compound & space group & case & method & remark & result \\
\hline
AlZr$_3$N & Cmcm, no. 63 & r2SCAN-optimized geometry with lattice parameters a < c < b & LAK + Boltzmann transport with a constant relaxation time & the same calculation in r2SCAN missed its lab check on Hall coefficients for a constant mean free path; so anisotropic that a polycrystal's value can lie far from the mean & ordinary Hall effect (OHE) coefficient in a weak a-axis magnetic field at 295 K (negative for electrons) 13.8 ×10⁻¹⁰ m³/C; 295 K ordinary Hall coeff. (low field, B along b, − for electrons, + for holes) 0.828 ×10⁻¹⁰ m³/C; low-field ordinary Hall coefficient R$_H$ at 295 K for B ∥ c -2.49 ×10⁻¹⁰ m³/C; ordinary R$_H$ at 295 K (low-field limit, directional average, negative if electron-like) 4.04 ×10⁻¹⁰ m³/C \\
the reaction Ni(CH3NC(CH3)NCH2)(Me-amd)* → Ni(Me-amd)* + CH3NC(CH3)NCH2* on Ni/Si-terminated NiSi(111) & - & Me-amd: N,N'-dimethylacetamidinate & harmonic transition-state theory on rev-vdW-DF2 & this method missed its lab check on barriers; the barrier may be far too high, as the path may not begin at the reactant's lowest pose & log10(k$_1$/s⁻¹), forward step, T = 200 °C 3.0; log10(k$_1$/s⁻¹), forward step, T = 300 °C 4.9; log10(k$_1$/s⁻¹), forward step, T = 400 °C 6.3; lg(k$_{rev}$/s⁻¹) at 300 °C, site-normalised, unit coverages 2.1 \\
gaseous GaF2(OH) & - & name: difluoro(hydroxo)gallium & B2GP-PLYP-D3(BJ)//ωB97X-D3(BJ) & not checked against measurements & vertical ionization potential 12.93 eV; AIE 11.91 eV; EA (vertical) 0.35 eV; adiabatic electron affinity (EA_a) 1.34 eV; anion vertical electron detachment energy (VEDE) 2.70 eV \\
Si2Cl6 adsorbed on Si-terminated NiSi2(111) & - & - & detailed balance with unit sticking on optB88-vdW//rev-vdW-DF2 & the same calculation in rev-vdW-DF2 missed its lab check on binding energies & common logarithm of the desorption rate coefficient k$_{des}$ in s⁻¹ at 200 °C 10.7; common logarithm of the desorption rate coefficient k$_{des}$ in s⁻¹ at 300 °C 11.7; common logarithm of the desorption rate coefficient k$_{des}$ in s⁻¹ at 400 °C 12.4 \\
Si(100)-(2×1), with one Cl on each dimer atom & - & etch step (*Si)2(*SiCl)SnCl + HCl(g) → (*Si)(*SiCl)SnCl2 + *SiH (HCl breaking the Sn-Si back bond; Sn in place of the reacting Si atom), 1.18 nm² cell & r2SCAN+rVV10 & - & new Sn-Cl bond length in the product 2.34 Å; new Si-H bond length in the product 1.48 Å \\
IGZO (InGaZnO$_4$) & P2/m, no. 10 & Cr$_{\mathrm{Ga}}$, ordered cations, spin moment of 1 μB in the +2 charge state and 2 μB in the +1 charge state & r2SCAN & - & generalized coordinate change ΔQ, charge states +2/+1 2.24 amu^½ Å; ΔR$_{max}$ between charge states +2 and +1 0.15 Å \\
PtPb3Bi & P42/mnm & r2SCAN structure & PBEsol & without dispersion, so weakly bound layers or chains may lie too far apart & resistivity–mean free path product for transport along a, constant-λ approximation 28.6 ×10⁻¹⁶ Ω m²; (ρ₀λ)_c, constant mean free path 14.7 ×10⁻¹⁶ Ω m²; ρ$_{0λ}$ from the directionally averaged conductivity in the constant-mean-free-path approximation 21.8 ×10⁻¹⁶ Ω m² \\
alpha-aluminum oxide & R$\bar{3}$c, no. 167 & Fe$_{\mathrm{Al}}$, neutral defect with 5 unpaired electrons & PBEsol (partly with r2SCAN force constants) + T-matrix & not checked against measurements; leaves out scattering by the defect's spin or reorientation & resonant frequency of phonon–defect scattering 5.6 THz \\
4H-silicon carbide & - & Mg$_{\mathrm{Si}}$–H$_{\mathrm{i}}$ pair, 4H polytype, charge 0, spin 1/2, on the quasi-cubic site of Si, about C1 symmetry, nucleus: Si with 4 C at 1.86 to 1.91 Å, 1.87 Å from the atom with the most spin & r2SCAN on HSE06 geometries & the isotropic part lacks core polarization & A$_{iso}$(²⁹Si) 23.0 MHz; b(²⁹Si) (A∥ = a + 2b) 0.27 MHz \\
electron-impact cracking of GeF(NH$_2$)$_2$ gas to Ge(NH$_2$)$_2$⁺ + F + 2e⁻ & - & - & ωB97M-V//ωB97X-D3(BJ) & not checked against measurements & thermochemical threshold E$_{th}$(0 K) 11.90 eV \\
reaction chd* → cyclo[CH2CHCHCHCHCH]* + H* on Si-terminated tetragonal MoSi2(112) & - & chd: 1,3-cyclohexadiene & harmonic transition-state theory on r2SCAN+rVV10//rev-vdW-DF2 & the same calculation in rev-vdW-DF2 missed its lab check on barriers & log10(k$_1$/s⁻¹), forward step, T = 200 °C -0.7; log10(k$_1$/s⁻¹), forward step, T = 300 °C 1.9; log10(k$_1$/s⁻¹), forward step, T = 400 °C 3.7; lg(k$_{rev}$/s⁻¹) at 300 °C, site-normalised, unit coverages 2.0; log10 of the reaction probability per incident gas molecule at 300 °C 0.0 \\
N vacancy close to the Si$_3$N$_4$/GaN interface for the two polar orientations of GaN & - & a-Si$_3$N$_4$/GaN(0001) Ga-face, interface 1, 1.2 Å into the a-Si$_3$N$_4$, site bonded to 1 Ga and 2 Si & HSE06 & one site in one model; the glass itself may hold the carrier; this method missed its lab check & defect level (+1/0) above E$_V$ of a-Si$_3$N$_4$ 2.22 eV; thermodynamic transition level (+1/0), energy below the conduction band minimum of amorphous Si$_3$N$_4$ 2.23 eV; ε(0/-1) − E$_{VBM}$, GaN 2.89 eV; trap depth below the GaN conduction band edge, 0/-1 transition 0.32 eV; defect level (0/-1) above E$_V$ of a-Si$_3$N$_4$ 2.40 eV; thermodynamic transition level (0/-1), energy below the conduction band minimum of amorphous Si$_3$N$_4$ 2.05 eV \\
anatase (titanium dioxide) & - & V$_{\mathrm{O}}$, lowest-energy structure taken separately for each charge & HSE06 & not checked against measurements & strain-induced shift in formation energy for the lowest-energy defect orientation, uniaxial stress along [100], -1% strain, q = +2, E$_F$ = E$_{VBM}$ -72 meV \\
a-HfO$_2$ on a-SiO$_2$ & - & Si atom (bonded to 4 O at 1.58 to 1.71 Å; 2.3 Å from the defect's centre; 0.9 Å into the amorphous SiO2 from the interface) at interstitial H (charge +1; 1.7 Å into the amorphous SiO2 from the interface) in a stack & HSE06 ΔSCF & atoms' shifts narrowly missed their lab check; one small model of the interface; the frozen core made Si's shifts 12% too large in test molecules & Si 2p core-level shift relative to the same atom in the defect-free structure 1.09 eV \\
Be/Si co-substituted wurtzite AlN with cation-site fractions of 8.33% Be and 8.33% Si & - & fully relaxed, single Al$_{40}$Be$_4$Si$_4$N$_{48}$ SQS & r2SCAN+rVV10 & - & static dielectric constant perpendicular to c at fixed strain 8.15; ε$_{33}$^S (static) 9.72 \\
a single Cu adatom on Cu(100) with Sb in a quarter of its top layer & - & - & transition-state theory on r2SCAN+rVV10 & not checked against measurements; the adatom is metastable, as it's lower once it enters or rearranges the surface; the added element's arrangement is assumed; the prefactor is assumed, and may be tenfold off & atomic exchange rate per path, adatom with surface atom, at 25 °C 2.6e+09 s⁻¹; atomic exchange rate per path, adatom with surface atom, at 100 °C 1.1e+10 s⁻¹; atomic exchange rate per path, adatom with surface atom, at 250 °C 6e+10 s⁻¹; atomic exchange rate per path, adatom with surface atom, at 400 °C 1.5e+11 s⁻¹ \\
antipolar orthorhombic (Pbca) ZrO2 with Gd on 6.25% of the cation sites and compensating vacancies on 1.56% of the O sites & - & clamped to the polar phase's (111) plane at +1% biaxial strain, in its own lowest orientation, one quasi-random Zr30Gd2O63 cell & r2SCAN+rVV10 & - & mean net Bader charge of Gd 2.20 e; mean net Bader charge of Zr 2.69 e; mean net Bader charge of O -1.35 e \\
gaseous W(NHSi(NH2)3)Cl4 & - & - & ωB97M-V//ωB97X-D3(BJ) & - & ground-state spin multiplicity 2 \\
CH$_3$C(C)C_ads on rhodium (111) & - & - & RPBE//rev-vdW-DF2 & the same calculation in rev-vdW-DF2 missed its lab check & ΔE$_f$ [CH$_4$(g)/H$_2$(g) reference] 5.46 eV \\
SiH2(NEt2)2 adsorbed on amorphous HfO2 with 6.7 OH per nm² & - & adsorbed without dissociation, 0.42/nm² & r2SCAN+rVV10 & one small patch, and a learned potential made the glass & adsorbate net charge from Bader analysis 0.04 e; vacuum level shift ΔE$_{vac}$ due to adsorption -0.17 eV \\
gas-phase dissociation SnH2(NMe3) → SnH2 + NMe3 & - & - & r2SCAN-D4//ωB97X-D3(BJ) & not checked against measurements & bond strength (BDE, 0 K) 1.09 eV \\
one Pd atom on ideal, vacancy-free freestanding monolayer graphene & - & - & r2SCAN+rVV10 & this method missed its lab check & adsorption energy at the most stable site, relative to the isolated atom (positive = bound) 1.52 eV; E$_{TS}$ (through-sheet penetration, free atom = 0) 8.96 eV; most favourable site energy per Pd atom relative to bulk Pd 2.92 eV; relative energy of the pass-through transition state (zero: Pd atom in its bulk) 13.40 eV \\
vacuum-separated ZrO$_2$ (111) slab containing 5 cation layers and constructed from the monoclinic structure (space group P21/c) & - & after in-plane lattice relaxation, areas referred to the as-cut slab, bare surfaces & r2SCAN+rVV10 & not checked against measurements & average surface M–O_2c bond length 2.00 Å; avg. Bader charge of surface O (CN = 2) -1.26 e; average surface M–O_3c bond length 2.15 Å; avg. Bader charge of surface O (CN = 3) -1.33 e; average surface M–O_4c bond length 2.21 Å; avg. Bader charge of surface O (CN = 4) -1.35 e \\
alpha-silicon nitride & - & Mg$_{\mathrm{i}}$ & DD-RSH-CAM & - & closest magnesium–nitrogen distance, charge state +2 2.22 Å; closest magnesium–nitrogen distance, charge state 0 2.21 Å \\